Calculated properties

Crystal; Space group; Case; Theory; Remark; Result
regular Si atom (as a self-trapping site) near the interface of HfO2/SiO2 on Si(001) (model 2); -; 2.3 Å deep in a-SiO2 beyond interface no. 3 (second interface of SiO2 with HfO2), site bound to 4 O; HISS; "one site in one model; shallow levels aren't counted"; single stable charge state over the full range of EF in the Si gap 0.00 e
Li-for-Ti substitution in amorphous TiB2; -; site-averaged; r²SCAN; "not checked against measurements; a learned potential made the glass"; substitutional energy with respect to bulk lithium and bulk titanium 1.89 eV
amorphous InGaZnO4 (cooled at 270 K/ps); -; "O atom (of a hydroxyl; neighbours Zn at 2.09 Å (which has 4 O), In at 2.28 Å (6 O), In at 2.52 Å (6 O); H at 0.977 Å; 0.98 Å from the defect) at interstitial H (charge +1; as a hydroxyl; nearest metals Zn at 2.4 Å, Zn at 2.6 Å, In at 2.7 Å, Ga at 3.0 Å and In at 3.0 Å), 1 eV broadening, energy scale calibrated to ZnO's measured peak"; r2SCAN with half a core hole; "not checked against measurements; a learned potential made the glass; includes a lasting rearrangement of the glass"; "cross section at the 1st of 2 maxima in the O K-edge NEXAFS spectrum 1.42 Mb; peak absorption cross section at the oxygen K edge (2nd peak out of 2) 0.51 Mb"
reaction Rh(EtCp)(chd)* → Rh(cyclo[CH2CHCHCHCHCH])(EtCp)* + H* on Rh(111) precovered with 7.6 O per nm²; -; 1.57 nm² cell, chd: 1,3-cyclohexadiene; harmonic transition-state theory on RPBE//rev-vdW-DF2; "the layer rearranges into a lower form than its reference; includes a transfer of charge that depends on the cell, and is probably overstated; the layer has a lower arrangement that the search missed; counts from the reactant's rearranged layer; the top may be too high, as its layer is in a higher form than the reactant's; the search may have missed a lower arrangement of the layer; may be too fast, as any rise to the separated fragments isn't counted"; "log10 of the forward rate coefficient in s⁻¹ at 200 °C 7.8; log10 of the forward rate coefficient in s⁻¹ at 300 °C 8.6; log10 of the forward rate coefficient in s⁻¹ at 400 °C 9.2"
tetragonal barium titanate; -; Au atom occupying a Ti lattice site (Au(Ti)), Δμi = 0 for all elements, relative to the elemental phases; r2SCAN with HSE06 band edges; "the perfect host is probably unstable at 0 K; not checked against measurements"; "defect formation energy at mid-gap 10.71 eV; thermodynamically stable charge state at EF = E_VBM + Eg/2 -1 e"
reaction TiI4(g) + 6 SiH2Cl2(g) → TiSi2(s) + 4 SiHCl3(g) + 2 H2(g) + 4 HI(g); -; -; ωB97M(2) with measured sublimation enthalpies and rev-vdW-DF2's formation energy of the solid; the same calculation in ωB97M-V missed its lab check; ΔH_298K for the reaction 1.94 eV
monoclinic zirconia; P21/c, No. 14; defect pair of an Al atom occupying a Zr lattice site and a La atom occupying a Zr lattice site (Al(Zr)–La(Zr)), most stable configuration of each charge state; DD-r2SCAN; not checked against measurements; "relaxation volume of the defect with charge -2, electron chemical potential at the VBM 10.8 Å³; relaxation volume in charge state -2 with the Fermi level at the conduction band minimum 10.2 Å³; dE_f/dε_∥ ((001) biaxial strain, tension positive, charge state -2, EF = E_VBM) -104 meV/%; strain derivative of the defect formation energy under uniaxial tension along [100], charge state -2, Fermi level at the VBM -140 meV/%"
bare Ge(100) in the p(2×2) buckled-dimer reconstruction; -; "surface Ge atom (bonded to H and 3 Ge; 0.7 Å below the adsorbate-free surface's top heavy atom) beside intact adsorbed SiH3(NiPr2), 0.78 nm⁻² coverage"; r2SCAN ΔSCF on r2SCAN+rVV10 geometries; "its lab check passed, but had no case like this; a 3p hole stands in for the 3d one"; "Ge 3d5/2 BE (vs. E_vac of the adsorbate-free surface, one-point calibration to experiment) 34.12 eV; Ge 3d5/2 CLS relative to the substrate component 0.32 eV; initial-state contribution to the substrate-referenced germanium 3d5/2 binding-energy shift 0.26 eV; core-hole screening contribution to the Ge 3d5/2 BE shift relative to the substrate signal 0.06 eV"
MoP (molybdenum phosphide); P-6m2, No. 187; Ge diffusion via vacancies, Mo-site substitutional–vacancy pair, vacancy also on the Mo site; optB86b-vdW on r2SCAN geometries; "not checked against measurements; a structure wasn't relaxed in its final electronic state; an upper bound; activation energies built on it missed their lab check"; "activation energy for migration within the (001) plane 3.80 eV; upper-bound activation energy for migration in three dimensions 4.80 eV; energy of the highest solute–vacancy exchange transition state above the lowest-energy solute–vacancy pair 3.81 eV"
clean Mo(110); -; "C atom (bonded to H, O and 2 C; one of 4 alike) of intact adsorbed Ti(OiPr)4, 0.65 nm⁻² coverage"; RPBE ΔSCF on r2SCAN+rVV10 geometries; its lab check passed, but had no case like this; C 1s core-level binding energy relative to EF (calibrated against one experimental peak) 286.64 eV
adsorbed N(CH3)3 on θ-CuAl2(101) with mixed Al/Cu termination; -; -; detailed balance with unit sticking on rev-vdW-DF2; this method missed its lab check on binding energies; "log10 k_des (s⁻¹) at 200 °C 6.4; log10 k_des (s⁻¹) at 300 °C 8.1; log10 k_des (s⁻¹) at 400 °C 9.3"
quartz (silica); P3221, No. 154; defect pair of a Ga atom occupying a Si lattice site and a Mg atom occupying a Si lattice site (Ga(Si)–Mg(Si)), charge 0, spin 1/2, about C1 symmetry, nucleus: Si with 4 O at 1.56 to 1.66 Å, 4.26 Å from the atom with the most spin; DD-PBE0 on HSE06 geometries; -; Voronoi atomic spin population ρ 0.000 electrons
near-interface carbon interstitial in SiO2/Si(001) model 2; -; 1.3 Å from interface 1 into the Si, q = +1: bonded to 3 Si, q = -2: bonded to 3 Si; HSE; "one site in one model; includes a wider rearrangement of the stack; the defect moves or rebonds away from this site; this method missed its lab check"; Hubbard U of the defect level, U_eff, with q = 0 as the middle charge state 1.47 eV
SiHMe3 adsorbed on fluorinated rutile SnO2(110), with 4.7 terminal F and 4.7 bridging F per nm²; -; coverage 0.78 per nm², intact; r2SCAN+rVV10; at best metastable, as a reacted form is lower in r2SCAN+rVV10; "net atoms-in-molecules (Bader) charge on the adsorbate 0.24 e; adsorption-induced vacuum level shift -1.08 eV"
one extra Ir atom in amorphous SiC:H containing 42% H; -; +1 charge state, Fermi level at the middle of the gap, averaged over supercells using the most stable site in each; PBEsol on r2SCAN geometries; "not checked against measurements; the glass is a bond-switching model"; "E_sol vs. bulk Ir 1.67 eV; E_sol (ref. free Ir atom) -6.71 eV"
aqueous cleavage of the Zn-O bond of Zn(OH)(H2O)2-OZn(OH)(H2O)2 (a cluster model of an oxide of In, Ga, Zn or Sn, such as IGZO or ITO) by two HF; -; 3 additional explicit water molecules, 1 M preassociated etchant, incoming ligand binds to the metal first; PBE0-D3(BJ)/SMD//B3LYP-D4; "this method missed its lab check; the change with temperature is unreliable; the metal has fewer neighbors than in many solids, so may react far more easily than its film; the metal may hold too few waters; ωB97M-V's barriers on metals are below measured ones; forms with a further bridge, which can be much lower, were left out"; base-10 logarithm of the per-bond Eyring rate in s⁻¹ at 80 °C and a pre-associated etchant concentration of 1 mol L⁻¹ 6.5
Ti (titanium); P63/mmc, No. 194; free-standing 1.27 nm thick (10-10) film, atomic layers: 10, termination: Ti (both surfaces), as-cut outer layer spacing: 0.85 Å; r²SCAN; "magnetic here, unlike the bulk, perhaps spuriously; functionals differ widely on its moments"; "largest atomic moment, m_max 1.06 μ_B; minimum local magnetic moment (negative if antiparallel to the largest) -0.21 μ_B; summed site magnetic moments Σm_i per 10-atom cell 2.36 μ_B"
layered hexagonal (held flat) Al0.67Sc0.33N with Zn on 4.17% of the cation sites and O on 4.17% of the anion sites; -; stress-free, one quasi-random Al30Sc16Zn2N46O2 cell; r2SCAN+rVV10; -; "ECN(Al) 4.5; average first-shell bond length of Al 1.971 Å; ECN(Sc) 4.8; average first-shell bond length of Sc 2.105 Å; ECN(Zn) 4.6; average first-shell bond length of Zn 2.080 Å"
Ru2Si; Pnma, No. 62; defect pair of an interstitial N atom and a Ru-site vacancy (N(i)–V(Ru)), vacancy on the 4c Ru site whose nearest neighbor is Si at 2.44 Å, in a hole beside the vacant site; r2SCAN + defect scattering theory; not checked against measurements; "Tr(Δρ0)/(3c) (c → 0) 67.5 μΩ cm per at.%; a-axis residual resistivity per atomic percent in the dilute limit 90.6 μΩ cm per at.%; b-axis residual resistivity per atomic percent in the dilute limit 38.7 μΩ cm per at.%; c-axis residual resistivity per atomic percent in the dilute limit 73.3 μΩ cm per at.%"
YF3(010); -; reaction Y* + 3 F* + 3 HCOOH(g) → Y vacancy + Y(HCOO)3(g) + 3 HF(g) at a top Y atom (originally bonded to 8 F), simulation cell with a 1.66 nm² cross-section parallel to the surface; ωB97M-V//r2SCAN+rVV10; r2SCAN+rVV10 missed its lab check on which materials etch; overall reaction energy, normalised to the number of atoms removed 5.98 eV
elementary step RuCl2(CO)3* ⟶ RuCl2(CO)2* + CO* on RuAl(100) (Al termination) precovered with 5.6 CH3/nm²; -; 1.07 nm² of surface per periodic cell; optB88-vdW//rev-vdW-DF2; "the same calculation in rev-vdW-DF2 missed its lab check on clean surfaces' barriers; the layer rearranges into a higher form than its reference, and a lower one may exist; it binds differently on the clean surface"; ETS(covered) − ETS(clean), both relative to the gas phase 1.92 eV
zincblende aluminum arsenide; -; Al-site vacancy (V(Al)), μ_tot(q = +1) = 2 μB, μ_tot(q = 0) = 3 μB, q = +1 in a metastable atomic configuration; HISS; "the same atoms are lower as another defect; may be a broken-symmetry spin state; the spin is unsure"; "mass-weighted atomic displacement between the relaxed +1 and 0 charge states 3.93 amu^½ Å; max. atomic displacement, +1/0 0.22 Å"
H-covered diamond(001)-2×1; -; reaction SiH3(g) + H* → SiH4(g) (abstraction by a radical) at a surface C atom, 1.01 nm² cell; transition-state theory on ωB97M-V//r2SCAN+rVV10 with a CCSD(T) cluster correction; r2SCAN+rVV10 missed its lab check on barriers; "log₁₀ of the rate of crossing the barrier from the gas, per free site, in s⁻¹, at p = 1 Torr and T = 700 °C 0.6; log₁₀ of the rate of crossing the barrier from the gas, per free site, in s⁻¹, at p = 1 Torr and T = 900 °C 1.3; log₁₀ of the rate of crossing the barrier from the gas, per free site, in s⁻¹, at p = 1 Torr and T = 1100 °C 1.8"
a-In–Ga–Zn–O with cation ratio In:Ga:Zn = 1:3:2; -; "O atom (bonded to 2 Ga and 2 Zn; 3.51 Å from the defect) at interstitial H (charge -1; as a hydroxyl; nearest metals Ga at 2.4 Å, Zn at 2.5 Å, In at 2.6 Å, Zn at 2.8 Å and Zn at 2.8 Å)"; r²SCAN; "such values missed their lab check; a learned potential made the glass; metals trap two of the electrons, and in HSE06 such forms are almost never as stable as charge +1"; "electric quadrupole coupling constant C_Q of the O-17 nucleus 1.94 MHz; asymmetry parameter of the nuclear quadrupole interaction 0.81"
bare bixbyite In2O3(111); -; "surface In atom (bonded to 5 O, and to Br of the adsorbate; 0.9 Å below the adsorbate-free surface's top heavy atom; one of 2 alike) beside reacted HBr (split into Br (on In) and H (on O)), coverage 0.56 per nm²"; HSE06 ΔSCF on r2SCAN+rVV10 geometries; "its lab check passed, but had no case like this; its calibration, in a metal, may not carry over; other products may be lower"; In 3d5/2 BE (vs. E_vac of the adsorbate-free surface, one-point calibration to experiment) 449.61 eV
clean α-Al2O3(0001); -; "F atom (bonded to Al of the surface; F-surface Al 1.64 Å) of the adsorbed product of the step WF5* → WF4* + F* (earlier: WF6 dissociates at its bond to F), 0.73 nm⁻² coverage"; r2SCAN ΔSCF on r2SCAN+rVV10 geometries; "its lab check passed, but had no case like this; the product may have lower forms"; F 1s BE (vs. E_vac of the adsorbate-free surface, one-point calibration to experiment) 689.49 eV
Ti3SiC2 (titanium silicon carbide); P63/mmc, No. 194; Mn diffusion via vacancies, Si-site substitutional–vacancy pair, vacancy also on the Si site; r²SCAN; -; "Bader charge of Mn in the lowest-energy configuration -0.28 e; magnetic moment of Mn in the lowest-energy state 3.55 μ_B; ground-state relaxation volume 4.4 Å³; shortest Mn-Ti distance in the lowest-energy state 2.75 Å; shortest Mn-Si distance in the lowest-energy state 2.82 Å"
a-InGaO (In:Ga = 2:1); -; "O atom (neighbours In at 2.02 Å (which has 5 O), In at 2.05 Å (5 O), In at 2.19 Å (6 O); 2.14 Å from the defect) at an O vacancy (charge +2; the missing O was bonded to 4 In; nearest metals In at 2.3 Å, In at 2.3 Å, In at 2.5 Å, In at 2.7 Å and Ga at 3.8 Å), broadening of 1 eV, energy axis shifted so the ZnO peak matches experiment"; r2SCAN with a full core hole; "not checked against measurements; a learned potential made the glass"; "cross section at the 1st of 3 maxima in the O K-edge NEXAFS spectrum 1.07 Mb; peak absorption cross section at the oxygen K edge (2nd peak out of 3) 0.62 Mb; O K-edge XAS peak height (absolute cross section, 3rd of 3 peaks) 0.54 Mb"
a-GaZnO (Ga:Zn = 5:1); -; "Zn atom (bonded to 4 O; 3.02 Å from the defect) at interstitial H (charge -1; as a hydroxyl; nearest metals Ga at 2.4 Å, Ga at 2.5 Å, Ga at 2.5 Å, Ga at 2.7 Å and Ga at 2.9 Å)"; r²SCAN; "not checked against measurements; a learned potential made the glass; metals trap two of the electrons; includes a lasting rearrangement of the glass; without the cell's charged background, about 0.2 eV higher per unit of positive charge; with the core hole its sign may differ"; "initial-state Zn 1s binding energy relative to the average for zinc in the defect-free film 0.05 eV; Zn 1s BE shift (initial state only, same atom, defective minus pristine) -0.10 eV"
zincblende indium antimonide; -; interstitial Au atom (Au(i)); r2SCAN+rVV10 with HSE06 band edges; "a lower state may be missing; this method missed its lab check"; "most positive stable charge 1 e; lowest stable charge state q 0.00 e"
wurtzite gallium nitride; -; defect pair of a Ca atom occupying a Ga lattice site and a Mn atom occupying a Ga lattice site (Ca(Ga)–Mn(Ga)), charge 0, spin 3/2, about Cs symmetry, nucleus: N with 1 Mn at 1.77 Å, 2 Ga at 1.97 Å and 1 Ca at 2.29 Å, 1.77 Å from the atom with the most spin; r2SCAN on HSE06 geometries; -; "e²Qq/h (¹⁴N) 1.53 MHz; Voronoi atomic spin population ρ -0.039 electrons"
clean W(110); -; "surface W atom (bonded to 10 W, and to Cl of the adsorbate; level with the adsorbate-free surface's top heavy atom; one of 7 alike) beside reacted NbCl5 (split into Cl2Nb (on W) and 3 × Cl (on W)), 0.88 nm⁻² coverage"; r2SCAN+rVV10; other products may be lower; "W-W bond length (min) 2.62 Å; length of the longest tungsten–tungsten bond 3.16 Å; W–Cl bond length to the adsorbate 2.53 Å"